KClF [I4/mmm] by HSE06, of the electrons alone, at long wavelengths => double refraction 0.300, refractive index 1.503
Na2Te [Fm-3m] by DFT-r2SCAN => orientation-averaged dn/dp 5.18 10⁻³ per GPa, maximum stress-optic coefficient 10.98 per TPa, largest longitudinal-mode acousto-optic figure of merit 1.40 10⁻¹⁵ s³/kg
Sn2SeS [Pmn21] by r2SCAN+rVV10 => total magnetic moment per atom 0.0 μB/atom
PbGaBr3 [R3c] by DFT-r2SCAN => largest principal effective mass of holes 2.102 m₀, VB1–VB2 splitting at the VBM 0.71 eV, max(⟨me*⟩, ⟨mh*⟩) 1.07 m₀, ⟨m*⟩(heavier carrier)/⟨m*⟩(lighter carrier) 1.06
tetragonal ZnSrPF [P4/nmm, #129] by DFT-r2SCAN (remark: without LO-TO splitting) => highest phonon wavenumber at q = 0 (without LO–TO splitting) 338 cm^-1
tetragonal barium silicide BaSi₃ [I4/mmm, #139] by DFT-r2SCAN => theoretical bandgap 0.0 eV
rhombohedral tellurium trioxide (TeO₃) [R3̄c, #167] by DFT-r2SCAN => largest principal effective mass of holes 4.511 m₀, VB1–VB2 splitting at the VBM 0.07 eV
monoclinic Sn₂ScSbO₈ [P2, #3] by DFT-r2SCAN => formation energy -2.2 eV atom⁻¹
K2PdC2 [P-3m1] by DFT-r2SCAN => static relative permittivity 10
hexagonal technetium osmium boride TcOsB₂ [P6̄m2, #187] by time-dependent LDA => main peak position of the TDDFT energy-loss function 28.2 eV
rhombohedral lithium beryllium silicide Li₂Be₃Si [R3̄m, #166] by DFT-r2SCAN => theoretical density 1.73 g/cm³, energy above the convex hull of competing phases 148 meV atom⁻¹, cohesive energy Ec 3.20 eV atom⁻¹, DOS(EF) 0.14 per eV per atom
cubic Ba₄KB₃N₆ [Im3̄m, #229] by DFT-r2SCAN => V/N 19 Å³ per atom
orthorhombic Mg-Ni-Ga compound MgNiGa [Imma, #74] by DFT-r2SCAN => bulk modulus K 111 GPa
cubic nickel diarsenide (NiAs₂) [Fm3̄m, #225], wavelength: 633, thickness: 10 by PBEsol, for the best-conducting or the mean polarisation => Epl of the lowest plasmon mode (best-conducting or average polarization) 19.86 eV
orthorhombic lithium vanadium sulfide Li₃VS₄ [Pmn2₁, #31] by a switching path (energies and Berry phases in r2SCAN) => intrinsic coercive field 42.8 MV/cm
cubic Ru-Cu-Be compound RuCuBe₂ [Fm3̄m, #225] by DFT-r2SCAN => formation energy -0.3 eV atom⁻¹
hexagonal La₂CI [P6₃/mmc, #194] by DFT-PBEsol => total magnetic moment per atom 0.0 μB/atom
cubic thallium silver scandium fluoride Tl₂AgScF₆ [Fm3̄m, #225] by DFT-HSE06 => theoretical minimum direct energy gap 4.32 eV
triclinic SrS₃O₁₀ [P1, #1] by r2SCAN+rVV10 => theoretical density 2.78 g/cm³, energy above the convex hull of competing phases 26 meV atom⁻¹, cohesive energy Ec 4.58 eV atom⁻¹
Heusler AlHfPd₂ by DFT-r2SCAN => formation energy -0.8 eV atom⁻¹
trigonal Al₂TeO₆ [P3̄1m, #162] by DFT-r2SCAN (remark: without LO-TO splitting) => highest phonon wavenumber at q = 0 (without LO–TO splitting) 776 cm^-1
KZn4P3 [R-3m] by DFT-r2SCAN => formation energy -0.4 eV atom⁻¹
Zr4C2NH [R-3m] by r2SCAN+rVV10 => maximum on-site magnetic moment 0.09 Bohr magnetons, saturation magnetization 0.06 T, unsigned degree of spin polarisation at EF 27 %, FM stabilisation energy against the most favourable competing order 5 meV per magnetic atom
orthorhombic strontium magnesium beryllium nitride Sr₃Mg₅BeN₆ [Cmc2₁, #36] by r2SCAN+rVV10 => V/N 14 Å³ per atom